Task: estimate the r2SCAN+rVV10 result for ordered SrGa₀.₅Al₀.₅ (space group #160).
Answer: volume 35.0 Å³/atom

Task: estimate the DFT-r2SCAN result for GeKNaO₅Ti (space group #129).
Answer: volume 13.7 Å³/atom

Q: What does r2SCAN+rVV10 give for AuBa₂O₃ (space group #71)?
A: The bulk modulus is 90 GPa.

Task: estimate the RPBE result for the (0001) surface of O₃RhZn (space group #148).
Answer: adsorption energy of O by RPBE 3.72 eV

Task: estimate the r2SCAN+rVV10 result for the (0001) surface of N₂Sc₂Zr (space group #166).
Answer: work function 3.89 eV

Task: estimate the HSE06, as a correction to r2SCAN+rVV10 result for the (001) surface of Br₂Cl₈Ga₂Hg₃I₁₄Sn₆ (space group #2).
Answer: ionisation energy by HSE06 7.96 eV

Q: What does DFT-r2SCAN give for PtRe (space group #194)?
A: The volume is 14.8 Å³/atom.

Q: What does DFT-HSE06 give for Cu₂KPSe₄ (space group #152)?
A: The computed least direct gap is 2.03 eV.

Q: What does r2SCAN+rVV10 give for the (110) surface of ZnAlSiN3 (space group I-42d)?
A: The ionization potential is 5.88 eV.

Task: estimate the DFT-HSE06 result for Ca₂CuNi₄O₁₅Sr₄ (space group #5).
Answer: computed least direct gap 0.29 eV

Task: estimate the DFT-r2SCAN result for BaLaPd₂ (space group #59).
Answer: formation energy -0.71 eV/atom

Task: estimate the HSE06, as a correction to r2SCAN+rVV10 result for the (11-20) surface of F₆SnSr (space group #163) (against: CdTe) (remark: about 0.5 eV less on a face of like energy).
Answer: ionisation energy by HSE06 11.77 eV and electron affinity by HSE06 3.96 eV